Simulation summary

Formula  Symmetry  Case  Method  Calculated largest gap near EF [eV]  Calculated energy gap between occupied and unoccupied states [eV]
ordered WS1.5Se0.5  Imm2  neutral Se_W (next to 4 S and 2 Se), 24-atom host supercell  DD-PBE0  0.410  0.309